Formula & Symmetry & Case & experiment & Theory & Remark & Surface energy [J/m²] \\
\hline
tetragonal TiW$_{4}$ & I4/m & (110)-oriented surface, thickness t = 19.9 Å & - & DFT-PBEsol & - & 4.06 \\
tetragonal Fe$_{5}$PtPd$_{3}$Ni & P4mm & (110)-oriented surface, thickness t = 3.7 Å & - & DFT-r2SCAN & - & 2.02 \\
tetragonal RbLiZnO$_{2}$ & I-4m2 & (100)-oriented surface, thickness t = 7.0 Å & - & mBEEF & doubtful: it includes the strain energy of another functional's geometry & 0.65 \\
orthorhombic Au$_{2}$Cu & Pnma & (010)-oriented surface, thickness t = 8.0 Å & - & WC & - & 1.56 \\
rhombohedral YScSe$_{2}$ & R3m & (11-20)-oriented surface, thickness t = 5.7 Å & - & DFT-r2SCAN & - & 0.99 \\
body-centered cubic Au & - & (311)-oriented surface, thickness t = 12.2 Å & Au (fcc, Fm-3m): mean surface energy = 1.4 J/m² (solid surface tension) & HISS & doubtful: it includes the strain energy of another functional's geometry & 0.89 \\
monoclinic Tl$_{2}$ZrSe$_{3}$ & P2$_{1}$/m & (010)-oriented surface, thickness t = 8.0 Å & - & PET-OMAD-S (machine-learned potential) & - & 0.34 \\
monoclinic FeCo$_{2}$ & C2/m & (001)-oriented surface, thickness t = 4.0 Å & - & SOGGA & doubtful: it includes the strain energy of another functional's geometry & 2.73 \\
trigonal InZnVF$_{6}$ & P312 & (11-20)-oriented surface, thickness t = 5.3 Å & - & PET-OMat-S (machine-learned potential) & - & 0.30 \\
rhombohedral Mg$_{2}$Cd$_{3}$S$_{3}$Te$_{2}$ & R3m & (11-20)-oriented surface, thickness t = 6.4 Å & - & r²SCAN+D3(BJ) & - & 0.50 \\
cubic WN & Pm-3m & (110)-oriented surface, thickness t = 12.5 Å & - & PET-OMat-S (machine-learned potential) & - & 2.93 \\
La2GaN3 & C2/c & (001) surface, 11.9 Å film & - & DFT (LDA) & doubtful: it includes the strain energy of another functional's geometry & 1.48 \\
tetragonal TaNbC$_{2}$ & I4$_{1}$/amd & (101)-oriented surface, thickness t = 11.9 Å & - & PET-OMAD-S (machine-learned potential) & - & 2.43 \\
rhombohedral GaAlP$_{2}$ & R-3m & (11-20)-oriented surface, thickness t = 7.7 Å & - & DFT (LDA) & doubtful: it includes the strain energy of another functional's geometry & 1.05 \\
monoclinic Mg$_{2}$Zn$_{3}$SSe$_{4}$ & Cm & (010)-oriented surface, thickness t = 8.1 Å & - & DFT (LDA) & doubtful: it includes the strain energy of another functional's geometry & 0.54 \\
Y6Au5Sn & Cmmm & (010) surface, 15.2 Å film & - & r²SCAN+D3(BJ) & - & 1.25 \\
cubic HfPdAgIn & F-43m & (110)-oriented surface, thickness t = 7.0 Å & - & DFT-HSE06 & doubtful: it includes the strain energy of another functional's geometry & 1.40 \\
Cs2SiH6 & P-3m1 & (11-20) surface, 8.6 Å film & - & HISS+SOC & doubtful: it includes the strain energy of another functional's geometry & 0.31 \\
tetragonal PtTe & P4$_{2}$/mmc & (101)-oriented surface, thickness t = 3.4 Å & - & HISS+SOC & doubtful: it includes the strain energy of another functional's geometry & 0.82 \\
CsAuSe2S & C2/c & (001) surface, 7.0 Å film & - & DFT-r2SCAN & - & 0.11 \\
orthorhombic SrZn & Pnma & (001)-oriented surface, thickness t = 12.4 Å & - & DFT-r2SCAN & - & 0.56 \\
trigonal Mo$_{2}$C & P-31m & (10-10)-oriented surface, thickness t = 4.5 Å & - & r²SCAN+SOC & doubtful: it includes the strain energy of another functional's geometry & 3.17 \\
cubic LiZrPtGa & F-43m & (110)-oriented surface, thickness t = 11.1 Å & - & WC & doubtful: it includes the strain energy of another functional's geometry & 1.78 \\
hexagonal Zr$_{2}$Co$_{3}$Al & P6$_{3}$/mmc & (10-10)-oriented surface, thickness t = 13.1 Å & - & DFT-r2SCAN & - & 2.47 \\
monoclinic OsSbTe & P2$_{1}$/c & (010)-oriented surface, thickness t = 9.8 Å & - & optB88-vdW & doubtful: it includes the strain energy of another functional's geometry & 1.15 \\
tetragonal Ti$_{2}$CrCo & P4/mmm & (110)-oriented surface, thickness t = 4.2 Å & - & DFT (LDA) & doubtful: it includes the strain energy of another functional's geometry & 2.46 \\
Nb5Ir4Rh & P4/mmm & (101) surface, 5.6 Å film & - & optB88-vdW & doubtful: it includes the strain energy of another functional's geometry & 2.96 \\
orthorhombic GaAlNAs & P222$_{1}$ & (110)-oriented surface, thickness t = 3.6 Å & - & TM & doubtful: it includes the strain energy of another functional's geometry & 0.34 \\
tetragonal Y$_{3}$Cu$_{2}$Al & P4/mmm & (110)-oriented surface, thickness t = 4.9 Å & - & DFT (LDA) & doubtful: it includes the strain energy of another functional's geometry & 1.28 \\
monoclinic MgPd$_{2}$Ag$_{6}$ & C2/m & (001)-oriented surface, thickness t = 6.0 Å & - & EAM (force field) & - & 1.26 \\
monoclinic Ta$_{3}$NbC & C2/m & (110)-oriented surface, thickness t = 9.4 Å & - & HSE12s & doubtful: it includes the strain energy of another functional's geometry & 3.41 \\
orthorhombic GaB$_{2}$As$_{2}$Sb & Imm2 & (100)-oriented surface, thickness t = 5.3 Å & - & PET-MAD-S 1.6 (machine-learned potential) & - & 0.84 \\